Computed values

Sc<sub>4</sub>TiSb<sub>5</sub> (I4/mmm)
functional: PET-OMat-S (machine-learned potential)
lowest optical phonon at the zone centre (negative if imaginary): 39.72 cm⁻¹

W<sub>2</sub>IrRh (I4/mmm)
functional: PBEsol
lowest optical phonon at the zone centre (negative if imaginary): 131.0 cm⁻¹

Cd<sub>2</sub>HgSeTe<sub>2</sub> (Cmc2<sub>1</sub>)
functional: Stillinger-Weber (force field)
lowest optical phonon at the zone centre (negative if imaginary): 50.24 cm⁻¹

CsAuH3 (I4/mmm)
functional: PBEsol
lowest optical phonon at the zone centre (negative if imaginary): 33.82 cm⁻¹

Sr<sub>2</sub>AlGeAs (P2<sub>1</sub>/m)
functional: PET-OMat-S (machine-learned potential)
lowest optical phonon at the zone centre (negative if imaginary): 49.34 cm⁻¹

Mn<sub>3</sub>Co (P4/mmm)
functional: SevenNet-l3i5 (machine-learned potential)
remark: doubtful: it relaxed to a cell whose proportions differ from the given one's by over 8%
lowest optical phonon at the zone centre (negative if imaginary): 195.1 cm⁻¹

CoPdNi<sub>5</sub> (R3m)
functional: r²SCAN
lowest optical phonon at the zone centre (negative if imaginary): 58.62 cm⁻¹

Hf<sub>2</sub>ZrRhAu<sub>2</sub>Al<sub>3</sub> (Amm2)
functional: PBEsol
lowest optical phonon at the zone centre (negative if imaginary): 95.79 cm⁻¹

YHfSb (P4/nmm)
functional: PBEsol
lowest optical phonon at the zone centre (negative if imaginary): 87.76 cm⁻¹

Sc<sub>5</sub>PtNi<sub>4</sub> (P4/mmm)
functional: MACE-MPA-0 (machine-learned potential)
lowest optical phonon at the zone centre (negative if imaginary): 47.51 cm⁻¹

CaCuAl (I4/mmm)
functional: MACE-MPA-0 (machine-learned potential)
lowest optical phonon at the zone centre (negative if imaginary): 69.99 cm⁻¹

Zr<sub>3</sub>NiCu<sub>2</sub>Al<sub>3</sub> (P-62m)
functional: PBEsol
lowest optical phonon at the zone centre (negative if imaginary): 134.2 cm⁻¹

Ir<sub>5</sub>Rh<sub>4</sub> (I4/mmm)
functional: PET-MAD-S 1.6 (machine-learned potential)
lowest optical phonon at the zone centre (negative if imaginary): 106.6 cm⁻¹

Mg<sub>2</sub>Pb<sub>3</sub>S<sub>3</sub>Se<sub>2</sub> (R-3m)
functional: PET-MAD-S 1.6 (machine-learned potential)
lowest optical phonon at the zone centre (negative if imaginary): 33.98 cm⁻¹

SrAuP (I4<sub>1</sub>md)
functional: PBEsol
lowest optical phonon at the zone centre (negative if imaginary): 59.13 cm⁻¹

Hf2Mo3Ge4 (P21/c)
functional: PBEsol
lowest optical phonon at the zone centre (negative if imaginary): 69.27 cm⁻¹

IrCo<sub>2</sub>NiGa<sub>4</sub> (R-3m)
functional: PET-OMat-S (machine-learned potential)
lowest optical phonon at the zone centre (negative if imaginary): 76.11 cm⁻¹

Al<sub>2</sub>NP (Pmc2<sub>1</sub>)
functional: PBEsol
lowest optical phonon at the zone centre (negative if imaginary): 129.9 cm⁻¹

Ca<sub>3</sub>Pt<sub>4</sub>Ga<sub>2</sub> (C2/m)
functional: SevenNet-l3i5 (machine-learned potential)
lowest optical phonon at the zone centre (negative if imaginary): 50.21 cm⁻¹

V<sub>2</sub>WSi<sub>6</sub> (C222)
functional: MACE-MPA-0 (machine-learned potential)
lowest optical phonon at the zone centre (negative if imaginary): 160.1 cm⁻¹

V<sub>3</sub>Ru<sub>4</sub>Ni (I4/mmm)
functional: SevenNet-l3i5 (machine-learned potential)
lowest optical phonon at the zone centre (negative if imaginary): -51.38 cm⁻¹

CaVB<sub>4</sub> (P6/mmm)
functional: PBEsol
lowest optical phonon at the zone centre (negative if imaginary): 225.8 cm⁻¹

MgHfAs<sub>2</sub> (R-3m)
functional: PBEsol
lowest optical phonon at the zone centre (negative if imaginary): 109.4 cm⁻¹

LaAuGaAl2 (Imm2)
functional: PET-OMat-S (machine-learned potential)
lowest optical phonon at the zone centre (negative if imaginary): 60.74 cm⁻¹